monoclinic Mg₂HfO₄ (C2/m), -2.25% equibiaxial strain in (100) by HSE => computed Eg 5.67 eV
monoclinic Ta₂AgPd₃ (Pm) by GGA-PBEsol => incompressibility 214 GPa